{"compound": "tetragonal SrTiO3", "space_group": "I4/mcm", "system": "Lu substituting for Ti, 1 in 8", "method": "DFT-PBEsol", "remark": "doubtful: the moment doesn't fit the electron count, so bands are partly filled on this k-mesh", "net spin moment of the cell [μB]": 0.504, "largest spin moment on one atom [μB]": 0.030}
{"compound": "InGa₅PAs₅", "space_group": "Pm", "system": "neutral vacant Ga site (site 3 of 5), 24 atoms per supercell", "method": "DFT-HSE06", "calculated widest gap near the Fermi level [eV]": 0.929, "calculated gap between filled and empty levels [eV]": 0.000}
{"compound": "NpOSe", "space_group": "P4/nmm", "system": "neutral vacant Np site, 24 atoms per supercell", "method": "PBEsol+U+D3(BJ)", "remark": "doubtful", "density of states within about 0.4 eV of the Fermi level [states/eV per atom]": 0.548, "spin polarisation near the Fermi level [%]": 11.25}
{"compound": "CaAl₂O₄ (calcium monoaluminate)", "space_group": "P2₁/m", "system": "Ga-for-Ca substitution, sublattice concentration 1/4", "method": "DD-PBE0", "remark": "doubtful", "calculated widest gap near the Fermi level [eV]": 2.838}
{"compound": "Sr₂SiO₄ (distrontium silicate)", "space_group": "Fddd", "method": "vdW-DF-cx", "calculated widest gap near the Fermi level [eV]": 4.103, "calculated gap between filled and empty levels [eV]": 4.103}
{"compound": "La₂Rh₂Bi", "system": "thin (100)-oriented layer, around 8 Å in thickness, indices relative to the ordered structure's axes, outermost La exchanged for Ce", "method": "DFT-PBEsol", "magnetic moment [μB per atom]": 0.11}
{"compound": "YGaI₄", "space_group": "C2/m", "method": "DFT (LDA)", "bulk modulus [GPa]": 18}
{"compound": "Y₆Si₂AsTe₃", "space_group": "P1̄", "method": "r²SCAN+D3(BJ)+SOC", "density of states within about 0.4 eV of the Fermi level [states/eV per atom]": 0.224}
{"compound": "Heusler Co₂FeSi", "system": "Zn-for-Si substitution, sublattice concentration 1/8", "method": "PBEsol+DMFT", "largest lasting moment of a d shell in the paramagnet [μB]": 2.521, "largest instantaneous moment of a d shell [μB]": 2.730}
{"compound": "Sr11Ca", "space_group": "P4/mmm", "system": "neutral Sr interstitial, 24-atom cell, Sr-rich", "method": "DFT (LDA)", "remark": "doubtful: it includes the strain energy of another functional's geometry", "formation energy [eV]": 1.15}
{"compound": "RbCl₂", "space_group": "I4/mmm", "system": "(100) facet, 9.0 Å slab", "method": "HISS", "electron affinity [eV]": 3.00}
{"compound": "Nb₄AgSnC₂", "space_group": "P6̄m2", "system": "(112̄0) facet, 7.9 Å slab", "method": "DFT (LDA)", "density of states within about 0.2 eV of the Fermi level [states/eV per atom]": 0.659}
{"compound": "WPt₂", "space_group": "Immm", "system": "Sn-for-Pt substitution, sublattice concentration 1/18", "method": "DFT-PBEsol", "density of states within about 0.4 eV of the Fermi level [states/eV per atom]": 0.545}
{"compound": "SnIrPtO₆", "space_group": "Cm", "method": "r²SCAN+D3(BJ)", "volume [Å³ per atom]": 12.2}
{"compound": "CoPSe", "space_group": "P213", "system": "(001) surface, 11.0 Å film", "method": "DFT-r2SCAN", "electron affinity [eV]": 4.88}
{"compound": "Sr2AsI", "space_group": "R-3m", "system": "(11-20) surface, 18.2 Å film", "method": "DFT-HSE06", "ionization energy [eV]": 3.85}
{"compound": "TaCu₂Al", "space_group": "P4mm", "system": "(110) facet, 9.9 Å slab", "method": "HISS", "remark": "doubtful: it includes the strain energy of another functional's geometry", "surface energy [J/m²]": 2.14}
{"compound": "Ca₄AuAg₂", "space_group": "R3̄m", "method": "r²SCAN+D3(BJ)-ATM+SOC", "density of states within about 0.4 eV of the Fermi level [states/eV per atom]": 0.638}
{"compound": "Sc2RuNi", "space_group": "Fm-3m", "system": "Lu substituting for Sc, 1 in 16", "method": "DFT-PBEsol", "density of states within about 0.4 eV of the Fermi level [states/eV per atom]": 0.449}
{"compound": "Co₃CuAl₄", "space_group": "P2/m", "method": "DFT-HSE06", "density of states within about 0.2 eV of the Fermi level [states/eV per atom]": 0.279}
{"compound": "Tl3SeI", "space_group": "P63/mmc", "system": "neutral Se vacancy, 30-atom cell", "method": "DFT-PBEsol", "calculated widest gap near the Fermi level [eV]": 0.492}
{"compound": "LaZnGa3", "space_group": "P21/m", "system": "(001) surface, 22.8 Å film", "method": "PET-OMat-S (machine-learned potential)", "surface energy [J/m²]": 0.74}
{"compound": "GeSiCSn", "space_group": "Pm", "system": "neutral vacant Sn site (site 2 of 2), relative to the pure elements, supercell of 32 atoms", "method": "DFT-PBEsol", "formation energy [eV]": 0.46}
{"compound": "Ti3PdNi2", "space_group": "P4/mmm", "method": "PET-OMat-S (machine-learned potential)", "lowest optical phonon at the zone centre (negative if imaginary) [cm⁻¹]": 71.62}